First-principles data

At the r2SCAN+rVV10 level, a free-standing (100) film of 6 cation layers cut from polar orthorhombic (Pca21) HfO2 (polar axis c, with 2 × (O replaced by 2 F) on each face per 25 Å² cell) (remark: not checked against measurements) shows an in-plane surface stress τ in the direction of the 5.01 Å cell vector (positive in tension) of 0.48 N/m, a tension-positive surface stress at right angles to the cell's 5.01 Å side of -0.50 N/m and a shear surface stress along the 5.01 Å cell edge (absolute value) of 0.74 N/m.